CoPt2Zn [No. 123], (111)-oriented surface by r²SCAN (remark: on (111), next to Co and Pt) → O2 dissociation barrier relative to the adsorbed molecule at the r2SCAN level 0.15 eV